## MoSbBi (space group I4/mmm), +1.5% biaxial strain in the (001) plane, other dimensions held
r2SCAN+D3(BJ) results
mean nearest-neighbour distance: 2.878 Å
shortest bond length from Mo to its first coordination sphere: 2.667 Å
longest Mo bond length in the first coordination shell: 3.279 Å

## Co-Rh compound Co₄Rh (space group I4/m, #87), +1% biaxial strain in the (001) plane
DFT (r2SCAN) results
remark: doubtful: two programs disagree under PBEsol
average in-plane stress (tensile positive): 1.879 GPa

## ordered TaWS₃.₅Se₀.₅ (space group P3m1, #156)
hybrid DFT (HSE06) results
DOS near EF (about ±0.4 eV): 0.346 states/eV per atom

## ordered ReS₁.₂₅Se₀.₇₅ (space group P3m1, #156)
DFT-LDA results
remark: doubtful: it includes the strain energy of another functional's geometry
E_form: -0.28 eV per atom

## Sc₂AlN₃ (scandium aluminum nitride) (space group Immm, #71)
hybrid DFT (HSE06) results
computed lowest direct bandgap: 2.891 eV

## BaLu3 (space group P4/mmm), on the lattice of BaLa3
LAK results
DOS near EF (about ±0.2 eV): 1.918 states/eV per atom
avg. Fermi velocity vF: 1.704 10⁵ m/s

## Cu2HgTiSSe3 (space group Cm)
CAM-B3LYP results
computed energy band gap: 3.55 eV

## Ir-Ga-Zn compound Ir₄Ga₃Zn (space group P4/mmm, #123)
DFT-LDA results
E_form: -0.40 eV per atom

## Na2AcYTe4 (space group P2/m)
DFT (r2SCAN) results
average distance from Te to its 6 nearest neighbors: 3.259 Å

## wurtzite SiGe (space group P63mc)
DFT (PBEsol) results
atomic volume: 21.2 Å3/atom

## Ti-Re-Ni compound Ti₃ReNi₂ (space group P4/mmm, #123), +1.5% uniaxial strain along [100]
MACE-MPA-0 (machine-learned potential) results
remark: without LO-TO splitting
top zone-centre optical mode: 272 cm^-1

## ZrMo₂NbN₄ (zirconium molybdenum niobium nitride) (space group P4/mmm, #123)
SevenNet-0 (machine-learned potential) results
E_form: -0.72 eV per atom